crystal  system  functional  remark  result
the reaction CHC* + O* → C2* + OH* on Ru(0001)  -  rev-vdW-DF2  not checked against measurements  energy change of the surface reaction, each species adsorbed on its own 1.21 eV
amorphous SiO2 with 4.1 OH per nm²  reaction O-H* + Ru(EtCp)(dmpd) → O-Ru(EtCp)* + Hdmpd (Ru(EtCp)(dmpd) = (2,4-dimethylpentadienyl)(ethylcyclopentadienyl)ruthenium) at a full inhibitor layer of (dimethylamino)trimethylsilane (bound by SiMe3(NMe2) + H* → SiC3H9* + C2H7N; 2.8 per nm²), less one molecule per cell,, 1.45 nm² cell  HSE06-D3(BJ)//r2SCAN+rVV10  not checked against measurements; one patch of a glass that a learned potential made; the slab has a lower form  ΔEr for forming the adsorbed products from the non-interacting reactants 0.21 eV; ΔE_rxn (separated reactants → separated products) 1.31 eV
amorphous HfO2 with 6.7 OH per nm²  reaction O-H* + Hf(MeCp)2Me(OMe) → O-Hf(MeCp)2Me* + MeOH (Hf(MeCp)2Me(OMe) = methoxo(methyl)bis(methylcyclopentadienyl)hafnium) at a full inhibitor layer of butanethiol (bound by BuSH + OH* → C4H9S* + H2O; 3.3 per nm²), 1.19 nm² cell  r2SCAN+rVV10  not checked against measurements; a surface atom is drawn up, over an unknown barrier; one patch of a glass that a learned potential made; other bonds change too; the separated products may be too high  ΔE_rxn (separated reactants → separated products) 0.62 eV
reaction NH3* + Br* → NH2* + HBr* on Mo(110) precovered with 3.6 Br per nm²  1.12 nm² cell  optB88-vdW//rev-vdW-DF2  not checked against measurements  energy change of the surface reaction, each species adsorbed on its own 1.55 eV
the reaction HI* → H* + I* on Ni/Si-terminated NiSi(111)  -  optB88-vdW//rev-vdW-DF2  not checked against measurements  energy change of the surface reaction, each species adsorbed on its own -1.92 eV
otherwise clean Ge(001)-2×1, with its top layer of Si  reaction H* + H* → H2(g) (recombinative desorption) at neighbouring atoms of two dimers in one row (Si-H and Si-H), 2.56 nm² cell  HSE06-D3(BJ)//r2SCAN+rVV10  not checked against measurements; a bare dimer is flat rather than buckled in some state; a state with two lone dangling bonds may have a lower, spin-polarized form  ΔE_rxn (separated products) 1.85 eV; reaction energy to the adsorbed products, before desorption 2.03 eV
surface reaction CH2CHCHCO_ads → CHCHCHCO_ads + H_ads on single-crystal Rh(211)  -  r2SCAN+rVV10//rev-vdW-DF2  not checked against measurements; the slab's lower magnetic state isn't used  energy change of the surface reaction, each species adsorbed on its own -0.19 eV
dissociation step cyclo[CH2CHCHCHCHCH]_ads → C6H6_ads + H_ads on the Cu(111) slab  -  r2SCAN+rVV10//rev-vdW-DF2  not checked against measurements  energy change of the surface reaction, each species adsorbed on its own -0.45 eV
a-Si3N4 with 4.3 NH2/nm² and 4.3 NH/nm²  reaction N-H* + HfCpCl3 → N-Hf(C5H5)Cl2* + HCl (HfCpCl3 = trichloro(cyclopentadienyl)hafnium) at a full inhibitor layer of acetylacetone (enol) (bound by Hacac + NH2* → C5H7O2* + NH3; 3.4 per nm²), less one molecule per cell,, 1.16 nm² cell  r2SCAN+rVV10  not checked against measurements; its edge-sharing tetrahedra may be unusually reactive; one patch of a glass that a learned potential made; the separated products may be too high; the slab has a lower form  ΔE_rxn (separated reactants → separated products) 1.34 eV
reaction SiN(CH3)2* + H* → HN(CH3)2* + Si* on Mo/Si-terminated tetragonal MoSi2(110)  -  RPBE//rev-vdW-DF2  not checked against measurements  energy change of the surface reaction, each species adsorbed on its own -0.48 eV
otherwise H-covered Si(001)-2×1, with one As atom just under the site  reaction Cl* + H* → HCl(g) (recombinative desorption) at the two atoms of one dimer (Si-Cl and Si-H), 2.36 nm² cell  HSE06-D3(BJ)//r2SCAN+rVV10  not checked against measurements; its electronic state is in doubt  ΔE_rxn (separated products) 2.06 eV; reaction energy to the adsorbed products, before desorption 1.86 eV; E_des of the gaseous product 0.20 eV
methyl-terminated OSG (SiCOH) with Me/Si ≈ 0.67 (Si27C18O45H54 cell)  reaction Si-O + H2O → Si-OH + H-O of one molecule with one Si-O bond, at one 1.64 Å bond picked for a low product, with the attacked Si bonded to 3 O and 1 C, and the leaving O to 2 Si at an angle of 140° to the bond  PBE0-D3(BJ) on r2SCAN+rVV10 geometries  the same calculation in r2SCAN+rVV10 missed its lab check on reaction energies; the glass is a bond-switching model  E(product) − E(empty glass) − E(free molecule) -0.41 eV